Computed values

We ran B3LYP-D4/C-PCM on the second intermediate in the aqueous cleavage of the Si-Ge bond of SiH2(GeH3)-GeH3 (a cluster model of SiGe) by F⁻ with NH4⁺ (3 further explicit waters, etchant at 1 mol/L, its parts already together, direct path with no adduct; at this point: with the bond broken and a new group on the center) and found that its Si(central)–Ge(leaving) bond length is 4.253 Å.
When the intermediate in the aqueous oxidation of the Si-Ge bond of SiF3-GeH3 (a cluster model of SiGe) by HO2⁻ (3 further explicit waters, etchant at 1 mol/L, multistep oxidation; at this point: adduct) is calculated with B3LYP-D4/C-PCM, the Si(central)–Ge(leaving) bond length is 2.409 Å, the length of the new Si-O bond is 1.769 Å and the angle θ between the newly formed bond and the bond to the leaving group (LG) is 87 deg.
When the intermediate in the aqueous oxidation of the Si-Ge bond of Si(GeH3)(OH)2-GeH3 (a cluster model of SiGe) by HO2⁻ (3 further explicit waters, etchant at 1 mol/L, multistep oxidation; at this point: adduct) is calculated with B3LYP-D4/C-PCM, the Si(central)–Ge(leaving) bond length is 2.444 Å.
We ran B3LYP-D4/C-PCM on Si(GeH3)2F-GeH3 in water (starting structure, before any attack on the bond at the dash) and found that its Si(central)–Ge(leaving) bond length is 2.396 Å.